Calculated properties

a-La-Si-O (cation ratio La:Si = 88:12) by r²SCAN+rVV10 (remark: a learned potential made the glass) -> dens. 5.96 g/cc
a-Si15.5Al11.5Mg10.2B7.1O29.6N26.2 by r²SCAN+rVV10 (remark: a learned potential made the glass) -> harmonic lattice specific heat CV at 500 K 1.04 J g⁻¹ K⁻¹, harmonic lattice specific heat CV at 600 K 1.10 J g⁻¹ K⁻¹
amorphous Co91Nb7Zr2 by r2SCAN meta-GGA (remark: a learned potential made the glass; this method failed its lab check) -> lattice thermal conductivity at 300 K 0.94 W/(m K)
amorphous silicon lithium yttrium oxide (Si0.56Li0.29Y0.15O1.49) by r²SCAN+rVV10 (remark: a learned potential made the glass; this method failed its lab check; its conductivities tend to be low) -> harmonic (Allen-Feldman) thermal conductivity at 600 K 1.04 W/(m K)
amorphous ZrO2, interstitial Mg, mean over sites by r2SCAN meta-GGA (remark: the same calculation in HSE06 failed its lab check; a learned potential made the glass) -> (2+/+) thermodynamic transition level above the valence band edge 3.50 eV, (+/0) thermodynamic transition level above the valence band edge 3.74 eV
a-SiN0.613 (2.305 g/cc) by r²SCAN+rVV10 (remark: a learned potential made the glass) -> Cahill–Pohl κ_min at 300 K 1.2 W/(m K), Cahill minimum lattice thermal conductivity κ_min at high temperature 1.6 W/(m K), P-wave velocity VP 8.29 km s⁻¹, shear sound velocity 5.03 km s⁻¹
amorphous silicon aluminum phosphorus oxide (Si0.5Al0.25P0.25O2) by r²SCAN+rVV10 (remark: a learned potential made the glass) -> mean Born effective charge (BEC) on aluminum atoms 2.78 e, mean Born effective charge (BEC) on oxygen atoms -1.58 e, mean Born effective charge (BEC) on phosphorus atoms 3.47 e, mean Born effective charge (BEC) on silicon atoms 3.22 e
a-SiB0.754 (2.171 g/cc) by r²SCAN+rVV10 (remark: a learned potential made the glass) -> Cahill–Pohl κ_min at 300 K 1.2 W/(m K), Cahill minimum lattice thermal conductivity κ_min at high temperature 1.6 W/(m K), P-wave velocity VP 8.16 km s⁻¹, shear sound velocity 4.95 km s⁻¹
amorphous Si72Al28 oxide by r2SCAN meta-GGA (remark: a learned potential made the glass) -> calculated Eg (with band tails) 4.903 eV
amorphous Si51Al27Ca22 oxide by r²SCAN+rVV10 (remark: a learned potential made the glass; this method failed its lab check; its conductivities tend to be low) -> harmonic (Allen-Feldman) thermal conductivity at 100 K 0.474 W/(m K), harmonic (Allen-Feldman) thermal conductivity at 150 K 0.662 W/(m K), harmonic (Allen-Feldman) thermal conductivity at 200 K 0.791 W/(m K), harmonic (Allen-Feldman) thermal conductivity at 250 K 0.882 W/(m K), harmonic (Allen-Feldman) thermal conductivity at 400 K 1.04 W/(m K), harmonic (Allen-Feldman) thermal conductivity at 500 K 1.09 W/(m K)
a-HZO (Hf:Zr = 82:18) by r²SCAN with HSE06's shift (remark: a learned potential made the glass) -> calculated Tauc-plot optical bandgap 5.258 eV, n(633 nm) 2.121
a-Si:H (33 at.% H, 1.836 g/cc) by r²SCAN+rVV10 (remark: a learned potential made the glass; the alloy has partly unmixed; this method failed its lab check; its conductivities tend to be low) -> Allen–Feldman thermal conductivity κAF at 300 K 0.468 W/(m K), thermal diffusivity at 300 K 0.296 mm²/s